{"compound": "CaMgAsBr", "space_group": "Pmm2", "system": "neutral Mg vacancy, 32-atom cell, from the pure elements", "method": "DFT-LDA", "remark": "doubtful: it includes the strain energy of another functional's geometry", "formation energy [eV]": 3.13}
{"compound": "monoclinic Mg3Zn5S8", "space_group": "Pm, monoclinic", "system": "neutral v_Mg defect (site 3 of 3), vs. pure elements, 32 atoms/cell", "method": "DFT (r2SCAN)", "formation energy [eV]": 6.03}
{"compound": "cubic Ta3TiC4", "space_group": "Pm-3m, cubic", "system": "neutral Ti_Ta defect, vs. pure elements, 32 atoms/cell", "method": "DFT (PBE)", "formation energy [eV]": -0.72}
{"compound": "W2SSe3", "space_group": "P3m1", "system": "neutral S interstitial, 24-atom cell, from the pure elements", "method": "PET-OMat-S (machine-learned potential)", "remark": "doubtful: it includes the strain energy of another functional's geometry", "formation energy [eV]": 3.70}
{"compound": "hexagonal Mo2SSe3", "space_group": "P-6m2, hexagonal", "system": "neutral Se_Mo defect (site 2 of 3), vs. pure elements, 36 atoms/cell", "method": "r2SCAN+D3(BJ)", "formation energy [eV]": 5.50}
{"compound": "YNbO4", "space_group": "P2/c", "system": "neutral H interstitial, 24-atom cell, from the pure elements", "method": "SevenNet-l3i5 (machine-learned potential)", "formation energy [eV]": 1.21}
{"compound": "orthorhombic MgZn2Te3", "space_group": "Imm2, orthorhombic", "system": "neutral v_Mg defect, vs. pure elements, 30 atoms/cell", "method": "DFT (r2SCAN)", "remark": "doubtful", "formation energy [eV]": 3.80}
{"compound": "Ga3PAs2", "space_group": "P3m1", "system": "neutral As vacancy (site 2 of 2), 24-atom cell, from the pure elements", "method": "PW91", "remark": "doubtful: it includes the strain energy of another functional's geometry", "formation energy [eV]": 2.86}